Computed values

hydroxylated monoclinic HfO2(001), with 7.6 bridging OH per nm², then modified (added HCl: 5.7 per nm²), recoil ejection of Cl from the surface, kick along the outward normal to the Cl atom, which has no covalent bonds to the surface and is outermost, 1.06 nm² cell at 0 K; r²SCAN molecular dynamics (remark: not checked against measurements; it's an ion on the surface but leaves neutral, so this includes moving an electron); threshold recoil energy 5.45 eV; ratio of the threshold recoil energy to the frozen-atom removal energy 0.99